Simulation summary

Calculations on niobium incorporated on the hafnium sublattice complexed with fluorine incorporated on the oxygen sublattice in monoclinic hafnia in P2<sub>1</sub>/c, No. 14 (charge 0, spin 1, on the O site with 3 Hf at a mean 2.08 Å, about C1 symmetry, nucleus: Nb with 6 O at 2.09 to 2.27 Å and 1 F at 2.22 Å, part of the defect and with the most spin) with PBEsol on HSE06 geometries yield a local spin population from Voronoi analysis of 1.365 electrons. Calculations on an O atom (bonded to 1 Ga and 3 Zn; 3.20 Å from the defect) at an O vacancy (charge +2; the missing O was bonded to 1 Ga and 3 Zn; nearest metals Zn at 2.3 Å, Zn at 2.5 Å, Zn at 2.6 Å, Ga at 2.8 Å and Zn at 3.2 Å) in amorphous In-Ga-Zn oxide (In:Ga:Zn = 1:3:6) with r2SCAN (remark: not checked against measurements; a learned potential made the glass; includes a lasting rearrangement of the glass; without the cell's charged background, about 0.2 eV higher per unit of positive charge; with the core hole its sign may differ) yield an initial-state ΔBE(O 1s) vs. the O mean in the defect-free film of 0.12 eV and an O 1s binding energy shift without final-state effects, relative to the same atom in the absence of the defect of 0.14 eV. Calculations on iridium incorporated on the gallium sublattice in beta-gallium(III) oxide in C2/m, No. 12 (charge +1, spin 1/2, on the Ga site with 6 O at a mean 2.00 Å, about Cs symmetry, nucleus: Ga with 4 O at 1.82 to 1.88 Å, 3.37 Å from the atom with the most spin, mean of 2 alike) with r²SCAN on HSE06 geometries (remark: the isotropic part lacks core polarization; in a test radical the isotropic part was over 25% off the all-electron value) yield a ⁶⁹Ga isotropic hyperfine coupling of -19.7 MHz and an anisotropic part (A∥ − a<sub>iso</sub>)/2 of the ⁶⁹Ga hyperfine interaction of -0.52 MHz. With ωB97M-V/C-PCM//B3LYP-D4 with no outer waters and a literature proton hydration energy, we obtain for the aqueous half-reaction [VOF3(OH)(H2O)]⁻ + e⁻ ⇌ [VOF3(OH)]²⁻ + H2O (remark: the same calculation in ωB97M-V/SMD missed its lab check) an E° vs SHE of 0.50 V. With RPBE on r²SCAN geometries, we obtain for iron incorporated on the tantalum sublattice in hexagonal Ta<sub>2</sub>AlC in P6<sub>3</sub>/mmc, No. 194 (remark: not checked against measurements) a heat of solution of iron (references: bulk Fe and bulk Ta) of 1.81 eV. Calculations on SiHBr<sub>3</sub>* → SiHBr<sub>2</sub>* + Br* on the Si/Ti-terminated C54-TiSi<sub>2</sub>(131) surface (lattice parameters a < b < c) with optB88-vdW//rev-vdW-DF2 (remark: not checked against measurements) yield a reaction energy at infinite separation of the adsorbed species of -2.32 eV. Calculations on B-doped In<sub>2</sub>O<sub>3</sub> (Ia-3, 9.5×10²⁰ cm⁻³, 3.12% of In sites substituted) (periodic array of neutral dopants, site beside 6 O, at the undoped r2SCAN lattice, site symmetry 1) with r2SCAN (remark: not checked against measurements; another form is close in energy, and other methods may prefer it) yield an average bond length around B of 2.298 Å, a min. NN distance of B of 1.396 Å, a maximum B–ligand bond length of 3.389 Å, a displacement of the B atom from its ideal lattice site of 1.06 Å, an average distance from the original host atom to its nearest neighbors before substitution of 2.189 Å and a mean linear strain ε<sub>lin</sub> if the fixed-cell constraint were released of -0.155 %. Calculations on an O atom (bonded to C; O-C 1.14 Å; one of 2 alike) of intact adsorbed dicobalt hexacarbonyl tert-butylacetylene on bare β-Si3N4(0001) (coverage 0.67 per nm²) with HSE06 ΔSCF on r²SCAN+rVV10 geometries (remark: its lab check passed, but had no case like this; the surface is metastable, as it has a lower form; partly dissociated, with a bond stretched by over 18%; at best metastable, as a reacted form is lower; a bond of the surface opens; less sure, as electrons probably drifted into a level that the hole pulls down) yield an O 1s core-level binding energy (CLBE, from the surface's pre-adsorption vacuum level, aligned to one measured peak) of 539.16 eV. With PW6B95-D3(BJ)//ωB97X-D3(BJ), we obtain for IrClF5 + HCl → IrCl2F4 + HF (gas-phase protonolysis) (remark: the same calculation in ωB97M-V missed its lab check on activation energies; one step's saddle wasn't found in DFT; strong spin-orbit coupling is left out) a transition-state enthalpy at 298 K relative to the separated reactants, quartet path, step 2 of 2 of 72.9 kJ/mol. With rev-vdW-DF2 on r²SCAN+rVV10 geometries, we obtain for one O2 molecule on free-standing monolayer 1H-MoS2 with a vacancy of one Mo and three of its S neighbours (cut from the upper face) (in the upper-side physisorption well) (remark: the defect has reconstructed, with an atom moved to another site; the molecule can also react with the sheet) a net magnetic moment of 2 μ_B. Calculations on an O atom (neighbours Ga at 1.82 Å (which has 4 O), Ga at 1.92 Å (5 O), Ga at 1.94 Å (4 O); 2.7 Å from the defect) at an O vacancy (charge 0; the missing O was bonded to 2 Ga and 1 Zn; nearest metals Zn at 1.5 Å, Ga at 1.6 Å, Ga at 1.8 Å, Ga at 3.1 Å and Ga at 3.3 Å) in gallium zinc oxide (amorphous, 2 Ga per 1 Zn) with r²SCAN with a full core hole (remark: such values missed their lab check; a learned potential made the glass) yield a chemical shift of the O K absorption edge onset vs. the same atom with the defect absent of -0.45 eV and a defect-induced shift of the same atom's O K-edge absorption centroid of 0.05 eV. With r²SCAN ΔSCF on HSE06 geometries, we obtain for a Zr atom (bonded to 5 O at 2.02 to 2.13 Å; 3.6 Å from the defect's centre; 0.8 Å into the amorphous ZrO2 from the interface) at an O vacancy (charge 0; 4.1 Å into the amorphous ZrO2 from the interface) in a stack of amorphous ZrO<sub>2</sub> film on amorphous Al<sub>2</sub>O<sub>3</sub> (remark: atoms' shifts narrowly missed their lab check; one small model of the interface; includes a wider rearrangement of the stack) an E<sub>B</sub> − ⟨E<sub>B</sub>⟩ for Zr 3d (average taken inside the amorphous ZrO<sub>2</sub> without the defect) of -0.47 eV. With r²SCAN with HSE06 band edges, we obtain for Sr on B's site in cubic BAs in F-43m (remark: not converged with the cell's size; this method missed its lab check) a charge-state transition level (1+/0) referenced to the VBM of 0.40 eV and a charge-state transition level (1+/0) under the CBM of 1.43 eV. Calculations on Ir(PF<sub>3</sub>) adsorbate on the Si-terminated (011) surface of IrSi (axis setting b < a < c) precovered with 16.5 Si atoms per nm² (in-plane cell area 1.57 nm²) with rev-vdW-DF2 (remark: this method missed its lab check on clean surfaces; the surface itself rearranges; the layer rearranges into a higher form than its reference, and a lower one may exist) yield a ΔE<sub>f</sub> [Ir(s), HF(g), PH<sub>3</sub>(g), H<sub>2</sub>(g) reference] of -3.72 eV and a ΔE<sub>ads</sub> relative to the clean surface (positive = weaker adsorption) of -1.32 eV. With DD-PBE0 + transition-state theory with r²SCAN prefactors, we obtain for interstitial H in amorphous In-Ga-Zn oxide (In:Ga:Zn = 1:3:2) (mean over sites) (remark: a learned potential made the glass; not checked against measurements; in r2SCAN it would probably ionise first at some sites; leaves out hops that are too fast for the theory, which lowers the mean) a log10 rate constant (s⁻¹) at 400 °C for M–H → M′–H transfer over the lowest barrier, q = -1 of 6.7. Calculations on a surface Al atom (bonded to 9 Al, and to O of the adsorbate; 0.3 Å above the adsorbate-free surface's top heavy atom) beside intact adsorbed iPrOH on bare (111)-oriented aluminum surface (adsorbed at an areal density of 0.91/nm²) with r²SCAN ΔSCF on r²SCAN+rVV10 geometries (remark: its lab check passed, but had no case like this) yield a BE(Al 2p3/2) relative to the Fermi edge with single-line experimental calibration of 73.22 eV, an Al 2p3/2 chemical shift referenced to the substrate's own Al 2p3/2 line of 0.56 eV, an initial-state contribution to the Al 2p3/2 core-level shift relative to the substrate peak of 0.54 eV and an Al 2p3/2 final-state shift vs. the substrate line of 0.02 eV. Calculations on nickel incorporated on the lanthanum sublattice in A-type lanthana (charge -1, spin 1, about C3v symmetry, nucleus: La with 7 O at 2.35 to 2.82 Å, 5.38 Å from the atom with the most spin) with PBEsol on HSE06 geometries (remark: hardly checked against measurements for such a metal; the isotropic part lacks core polarization) yield a ¹³⁹La Fermi contact hyperfine coupling of 0.91 MHz and a ¹³⁹La dipolar hyperfine term A<sub>dip</sub> (A∥ = A<sub>iso</sub> + 2A_dip) of 0.51 MHz. With HSE06//r²SCAN+rVV10, we obtain for the removal of one surface atom as SiF2(g) on Si(100)-(2×1), with one Br on each dimer atom, after replacing 6.8 Br per nm² by F (1.18 nm² cell) (remark: not checked against measurements; an upper bound) a ΔE<sub>rem</sub> (minimum over sites found, any ligands supplied by the surface) of 4.66 eV. Calculations on a vacancy on the arsenic sublattice complexed with carbon incorporated on the arsenic sublattice in zinc blende gallium(III) arsenide in F-43m, No. 216 (charge -1, spin 1/2, about C1 symmetry, nucleus: Ga with 4 As at 2.45 to 2.46 Å, 4.14 Å from the atom with the most spin) with HSE06 (remark: this charge is never the stable one; the isotropic part lacks core polarization) yield a ⁶⁹Ga isotropic hyperfine coupling of 148 MHz and an anisotropic part (A∥ − a<sub>iso</sub>)/2 of the ⁶⁹Ga hyperfine interaction of 6.10 MHz. Calculations on the band of the antisymmetric Ga-C stretch of CH3 bonded to Ga (2 modes per cell) at the reacting site after the step Hf-O-H* + GaMe3 → Hf-O-GaMe2* + CH4 (earlier: HfCl4 binds at O-H and loses Cl as HCl, then H2O replaces the grafted group's Cl with OH, releasing HCl (three times)) on hydroxylated α-cristobalite SiO<sub>2</sub>(101) (single silanols, 4.9 OH/nm²) (in-plane cell area of 1.6 nm²) with PBEsol (remark: not checked against measurements; the product may have lower forms; less sure, as it couples to atoms that were held; rough, from few k-points) yield an infrared band strength per cell, summed over the two in-plane axes of 180 km/mol. With HSE06 on r²SCAN geometries, we obtain for an H atom (of a hydroxyl; nearest O at 0.992 and 1.73 Å; its O has In at 2.19 Å (which has 6 O), In at 2.20 Å (4 O)) at interstitial H (charge -1; as a hydroxyl; nearest metals In at 2.7 Å, In at 2.8 Å, In at 2.8 Å, In at 3.0 Å and In at 3.0 Å) in amorphous In-Ga-Zn-O (In:Ga:Zn = 10:1:1) (remark: such values missed their lab check, which had only other elements; a learned potential made the glass; metals trap two of the electrons, and in HSE06 such forms are almost never as stable as charge +1; includes a lasting rearrangement of the glass) a ²H C_Q of 0.214 MHz and an asymmetry η<sub>Q</sub> of the quadrupole coupling tensor of 0.06. With r²SCAN ΔSCF on r²SCAN+rVV10 geometries, we obtain for a surface O atom (bonded to Zn, and to Cl of the adsorbate; 0.7 Å above the adsorbate-free surface's top heavy atom) beside reacted ClF3 (split into ClF2 (on O and Zn) and F (on Zn)) on hydroxylated wurtzite ZnO(0001) (5.6 bridging OH/nm²) (adsorbed at an areal density of 0.92/nm²) (remark: its lab check passed, but had no case like this; the slab has an unscreened polarization field; other products may be lower; less sure, as electrons probably drifted into a level that the hole pulls down) an O 1s final-state shift vs. the substrate line of 0.78 eV. Calculations on a silicon-on-carbon antisite defect complexed with chlorine incorporated on the carbon sublattice in 4H-silicon carbide (4H polytype, charge +2, spin 1/2, on the hexagonal site of C and the quasi-cubic site of C, about Cs symmetry, nucleus: C with 4 Si at 1.87 to 1.90 Å, 4.37 Å from the atom with the most spin, mean of 2 alike) with r²SCAN on HSE06 geometries (remark: in a test radical the isotropic part was over 25% off the all-electron value) yield a ¹³C Fermi contact term a of 21.0 MHz and an axial component b of the carbon-13 hyperfine tensor (A∥ = a + 2b) of 1.18 MHz. Calculations on an O vacancy near the interface of Al2O3 on As-terminated GaAs(001) (4.7 Å into the amorphous Al2O3 from interface 1, the upper As-terminated (001) face of GaAs against Al2O3, at a site bonded to 2 Al) with HSE06 (remark: one site in one model; one charge is only metastable; a lower structure may be missing; this method missed its lab check; includes rebonding) yield a ΔQ (+2/0) of 19.8 amu^½ Å. With r²SCAN+rVV10//rev-vdW-DF2, we obtain for CH2OH adsorbed on Ru(0001) precovered with 5.9 CH3 per nm² (1.02 nm² cell) (remark: the same calculation in rev-vdW-DF2 missed its lab check on clean surfaces) a reaction energy to form it from the gases CH<sub>4</sub>, H<sub>2</sub>O and H<sub>2</sub> of 1.01 eV and a ΔE<sub>ads</sub> relative to the clean surface (positive = weaker adsorption) of 0.27 eV. With r²SCAN-D4//ωB97X-D3(BJ), we obtain for the vapor-phase conversion of SiHBr<sub>3</sub> and SiH<sub>4</sub> into SiH<sub>2</sub>Br<sub>2</sub> and SiH<sub>3</sub>Br by exchange of ligands (remark: not checked against measurements) an enthalpy of activation at 298 K (singlet pathway, from separated reactants) of 173.2 kJ/mol. Calculations on an O atom (bonded to 1 N at 1.49 Å, 1 Ga at 1.91 Å and 1 Zn at 2.19 Å; bonded to the added N; 6.0 Å into the amorphous InGa3Zn2O8 from the other interface) at an O vacancy with added N (charge +1; 6.7 Å into the amorphous InGa3Zn2O8 from the interface) in a stack of amorphous HfO<sub>2</sub> film on amorphous InGa<sub>3</sub>Zn<sub>2</sub>O<sub>8</sub> with PBEsol ΔSCF on HSE06 geometries (remark: atoms' shifts narrowly missed their lab check; one small model of the interface; includes a wider rearrangement of the stack) yield an E<sub>B</sub> − ⟨E<sub>B</sub>⟩ for O 1s (average taken inside the amorphous InGa<sub>3</sub>Zn<sub>2</sub>O<sub>8</sub> without the defect) of 1.98 eV, an initial-state term of the O 1s XPS chemical shift, measured from the mean peak position within the amorphous InGa<sub>3</sub>Zn<sub>2</sub>O<sub>8</sub> layer of the model without the defect of 1.94 eV and a core-hole screening part of the oxygen 1s XPS peak shift from the mean position inside the defect-free amorphous InGa<sub>3</sub>Zn<sub>2</sub>O<sub>8</sub> layer of 0.04 eV. Calculations on an O atom (bonded to 2 In and 1 Ga; 2.23 Å from the defect) at an O vacancy (charge +2; the missing O was bonded to 3 In and 1 Ga; nearest metals In at 2.2 Å, In at 2.3 Å, Ga at 2.4 Å, In at 2.5 Å and In at 3.3 Å) in amorphous In-Ga-Zn-O (In:Ga:Zn = 2:1:1) with r2SCAN (remark: not checked against measurements; a learned potential made the glass; without the cell's charged background, about 0.2 eV higher per unit of positive charge; with the core hole its sign may differ) yield an initial-state ΔBE(O 1s) vs. the O mean in the defect-free film of 0.43 eV and an O 1s binding energy shift without final-state effects, relative to the same atom in the absence of the defect of 0.63 eV. Calculations on the reaction SiClN(CH3)2* → N(CH3)2* + SiCl* on Co/Si-terminated CoSi2(110) with r²SCAN+rVV10//rev-vdW-DF2 (remark: the same calculation in rev-vdW-DF2 missed its lab check) yield an E<sub>a</sub> from the adsorbed reactant of 0.60 eV. Calculations on a substitutional sodium dopant in cubic diamond (carbon) (total magnetic moment 1 μB for q = -2 and 0 μB for q = -3) with r2SCAN (remark: an unsure charge correction; such values missed their lab check) yield a ħΩ (charge -2, -2/-3 configuration coordinate) of 34 meV, a structural relaxation energy of the q = -3 state from the atomic positions of the q = -2 state of 0.10 eV, an electron–phonon coupling strength (Huang–Rhys factor) in charge state -3, from the geometry of charge state -2 of 2.2 and a ħΩ (charge -3, -2/-3 configuration coordinate) of 43 meV. With r²SCAN+rVV10, we obtain for the reaction 1/2 N2(g) → N(surface) on N/Ir(100) with 13.6 N atoms nm⁻² adsorbed on the originally clean surface (surface area of 1.18 nm² per cell) (remark: this method missed its lab check; a rebuilt layer, which a real surface needn't reach) a mean reaction energy between zero coverage and this coverage of 0.28 eV and an incremental reaction energy, averaged from 10.2 per nm² up to this coverage of 1.07 eV. Calculations on a bilayer of PtSSe (S-Pt-Se from the bottom) sliding from AbC AcB to AbC BaC stacking (stacking written from the bottom layer up, anion sites capitalized) with LDA (remark: not checked against measurements) yield a theoretical interlayer shear strength, sliding out of AbC BaC stacking of 855 MPa.